DFT results

formula & symmetry & system & theory & remark & result \\
\hline
ScCoCuSn & F-43m, no. 216 & neutral scandium-site vacancy (V_Sc), 32-atom cell, from the pure elements & SevenNet-0 (machine-learned potential) & - & defect formation enthalpy ΔH_f 0.8 eV \\
YPSe4 & P-1, no. 2 & - & PET-MAD-S 1.6+D3(BJ) (machine-learned potential) & - & E_form -1.0 eV per atom \\
InSn3 & P63/mmc & (0001) surface, 10.9 Å film & DFT-PBEsol & - & ⟨d_NN⟩ 3.263 Å; distance between the top and bottom atomic planes of the slab 8.415 Å; minimum distance between any two atoms 3.240 Å \\
Nb6WRh & Pm-3, no. 200 & neutral rhodium antisite on the niobium site (Rh_Nb), 32-atom cell & DFT (r2SCAN) & - & mean outward displacement of first-shell atoms from the defect site -0.017 Å; largest displacement of a host atom 0.092 Å \\
Pd2Sn3 & P63/mmc & (0001) surface, 13.0 Å film & HISS & doubtful & density of electronic states g(E) within roughly 0.2 eV on either side of the Fermi level 0.356 states/eV per atom \\
A15 V3Au & - & platinum substitutional on gold (Pt_Au), 1 in 8 & TASK & doubtful: the cells may be in different spin or electronic states, so their differences needn't come from the stated change & density of electronic states g(E) within roughly 0.4 eV on either side of the Fermi level 0.949 states/eV per atom; total magnetization of the cell 13.94 μ_B \\
MnPtSe4 & C2/m, no. 12 & - & rev-vdW-DF2+U & not the ground state & total magnetic moment per atom 0.5 μB per atom \\
Mo2Al2B7C & Fmm2, no. 42 & close pair & DFT (r2SCAN) & - & density of electronic states g(E) within roughly 0.4 eV on either side of the Fermi level 0.257 states/eV per atom; binding energy E_b of the defect pair (negative for attraction) 0.596 eV \\
UHg2 & P6/mmm, no. 191 & (10-10)-oriented surface, 4.4 Å film & hybrid DFT (HSE06) & - & density of electronic states g(E) within roughly 0.2 eV on either side of the Fermi level 0.561 states/eV per atom; spin polarisation in the vicinity of the Fermi level -13.53 %; largest atomic spin magnetic moment 3.169 μ_B \\
Pd2CuAl3 & P4/mmm & (101) surface, 8.6 Å film & rev-vdW-DF2 & - & workfunction 4.6 eV \\
CsClF2 & C2/m, no. 12 & (100)-oriented surface, 12.5 Å film & DFT (r2SCAN) & - & ionization potential (IP) 7.2 eV \\
Au3Al3SeS5 & Cm, no. 8 & - & DFT (r2SCAN) & - & shear modulus (VRH average) 30.86 GPa; Young's modulus E in the Hill approximation 82.51 GPa; formation energy referenced to the R-3m phases of AuAlS2 and AuAlSe2 7.924 meV per atom; ν_VRH 0.337; longitudinal wave velocity of the polycrystalline aggregate 4.453 km s⁻¹; shear sound speed (polycrystalline) 2.210 km s⁻¹ \\
Zr4InC2Se & P-6m2, no. 187 & neutral indium antisite on the selenium site (In_Se), 32-atom cell & hybrid DFT (HSE06) & - & density of electronic states g(E) within roughly 0.4 eV on either side of the Fermi level 0.227 states/eV per atom \\
MgSnBi2 & I-42d, no. 122 & (110)-oriented surface, 9.5 Å film & DFT (r2SCAN) & - & ionization potential (IP) 4.6 eV \\
K3AuSn4 & Pmmn, no. 59 & neutral gold-site vacancy (V_Au), 32-atom cell & r2SCAN+rVV10 & doubtful & total magnetization of the cell 0.111 μ_B; largest atomic spin magnetic moment 0.045 μ_B \\
YRuSi & P4/nmm & (100) surface, 14.6 Å film & r2SCAN+SOC & doubtful: it includes the strain energy of another functional's geometry & γ_surf 1.8 J/m2 \\
Mn2FeNi & I-4m2, no. 119 & (100)-oriented surface, 5.2 Å film & DFT-PBEsol & doubtful & calculated electronic band gap 0.0 eV \\
manganese gallate & I-4, no. 82 & neutral gallium-site vacancy (V_Ga) (site 1 of 2), 35-atom cell & hybrid DFT (HSE06) & doubtful & calculated maximum gap around the Fermi energy 1.613 eV \\
gadolinium pyrogermanate & C2/m, no. 12 & - & rigid-ion Morse (force field) & - & lowest ω_opt(Γ) (< 0 if imaginary) 98.91 1/cm \\
SiSn & I213, no. 199 & (001)-oriented surface, 7.1 Å film, hydrogen-capped & DFT-PBEsol & - & ionization potential (IP) 4.0 eV \\
MnNiP & P4/nmm, no. 129 & (001)-oriented surface, 11.6 Å film & DFT-PBEsol & - & total magnetic moment per atom 0.9 μB per atom \\
NbIr4Al5 & P4/mmm & - & optB88-vdW & - & calculated electronic band gap 0.0 eV \\
Rh5Ge2Si & Pbam, no. 55 & - & HISS & - & calculated electronic band gap 0.0 eV \\
thortveitite-type indium germanate & C2/m, no. 12 & selenium substitutional on indium (Se_In), 1 in 6 & optB88-vdW & doubtful: it includes the strain energy of another functional's geometry & substitution energy 5.1 eV \\